First-principles data

Sn2Li2Se3 (R-3m)
functional: HSE06
calculated lowest direct bandgap: 0.75 eV

KDyTe2 (R-3m)
functional: r2SCAN
bulk modulus K: 31 GPa

Y2Ti2Co15 (R-3m), (10-14) surface
functional: r2SCAN
surface energy per unit area: 2.25 J/m^2

Li2CdCl4 (Imma), (121) surface
functional: r2SCAN
surface energy per unit area: 0.28 J/m^2

LaSrTe2 (R-3m)
functional: PBEsol
calculated density: 5.90 g/cm^3
signed distance to the hull of all other phases (positive above): 36 meV per atom
electronic density of states at the Fermi level N(E_F): 0.49 per eV per atom

Ca2LaAgF8 (P4/mmm)
functional: r2SCAN
average volume per atom: 14.6 Å³ per atom

kesterite ZnAg2GeS4
functional: HSEsol
average volume per atom: 20.9 Å³ per atom

TaNb2Au (Cmmm)
functional: r2SCAN
calculated density: 13.21 g/cm^3
signed distance to the hull of all other phases (positive above): 17 meV per atom
E_coh per atom: 6.18 eV atom⁻¹
electronic density of states at the Fermi level N(E_F): 0.66 per eV per atom